First-principles data

When the reaction Ir(MeCp)(cod)* → Ir(cyclo[CCH2CH2CHCHCH2CH2CH])(MeCp)* + H* on Ir(111) precovered with 5.0 O per nm² (1.61 nm² cell, cod: 1,5-cyclooctadiene) is calculated with optB88-vdW//rev-vdW-DF2 (remark: the same calculation in rev-vdW-DF2 missed its lab check on clean surfaces' barriers), the Ea from the adsorbed reactant is 0.99 eV.